r2SCAN+rVV10 gives the potassium(110)/baddeleyite-structured zirconia(111) interface (remark: this method failed a lab check: a work of adhesion's change between two substrates) a work of interfacial separation per unit area of 0.390 J m⁻², an effective work of adhesion min(W_sep, 2γ_metal) of 0.265 J m⁻² and a Young–Dupré contact angle of 0 deg. r2SCAN+rVV10 predicts that the zirconium nitride (100)/hexagonal cadmium selenide (11-20) interface (remark: this method failed a lab check: work of separation) has an interface separation energy of 0.902 J m⁻². r2SCAN+rVV10 gives the NaMgAs(001)/tetragonal zirconia(100) interface, lattice match 2 an interface separation energy of 0.757 J m⁻², a shortest distance across the interface of 2.16 Å and an interface dipole barrier of -0.639 eV. r2SCAN+rVV10 predicts that the hafnium(0001)/copper cadmium germanium selenide (001) interface (remark: this method failed a lab check: work of separation) has an interface separation energy of 2.81 J m⁻². r2SCAN+rVV10 predicts that the gold(111)/Mg3NF3(100) interface, lattice match 2 (remark: this method failed a lab check: work of separation) has an interface separation energy of 0.959 J m⁻². r2SCAN+rVV10 gives the platinum(111)/RbLaS2(0001) interface (remark: this method failed a lab check: work of separation) an interface separation energy of 0.452 J m⁻². r2SCAN+rVV10 gives the MnIr(110)/RbNdO2(10-14) interface (remark: this method failed a lab check: work of separation) an interface separation energy of 1.43 J m⁻². r2SCAN+rVV10 gives P63/mmc C(0001) on Fm-3m MgO(100) (remark: this method failed a lab check: work of separation) an interface separation energy of 0.382 J m⁻². r2SCAN+rVV10 gives the SiGe(110)/tetragonal barium titanate (110) interface an interface separation energy of 1.76 J m⁻², a shortest distance across the interface of 1.69 Å and an interface dipole barrier of 1.53 eV. r2SCAN+rVV10 predicts that the cobalt aluminide (100)/titanium aluminide (110) interface, lattice match 3 has an interface separation energy of 6.54 J m⁻², a shortest distance across the interface of 2.49 Å and a contact potential difference Φ(CoAl) − Φ(TiAl) of 0.0526 eV. r2SCAN+rVV10 gives the SrMg(110)/niobium monoboride (010) interface an interface separation energy of 2.19 J m⁻², a shortest distance across the interface of 2.73 Å and a contact potential difference Φ(SrMg) − Φ(NbB) of -1.11 eV. r2SCAN+rVV10 gives the V2B3(010)/FeNi(100) interface an interface separation energy of 4.82 J m⁻², a shortest distance across the interface of 2.12 Å and a contact potential difference Φ(V2B3) − Φ(FeNi) of -0.270 eV.